rev-vdW-DF2 run on SiH2Br(ads) on the mixed Mo–Si termination of tetragonal MoSi2(110) (remark: some starts fell apart, so it may be short-lived) finished: closest Si(ads)–Mo(surf) contact = 2.52 angstrom, closest Br(ads)–Mo(surf) contact = 2.77 angstrom, silicon–hydrogen bond length in the adsorbate = 1.50 angstrom, silicon–bromine bond length in the adsorbate = 2.59 angstrom
rev-vdW-DF2 run on trisilylamine adsorbed on bare Mo(110), undissociated, 0.89 molecules/nm² (remark: partly dissociated, with a bond stretched by over 18%; at best metastable, as a reacted form is lower in r2SCAN+rVV10) finished: shortest bond length between an Si atom of the adsorbate and an Mo atom of the surface = 2.53 angstrom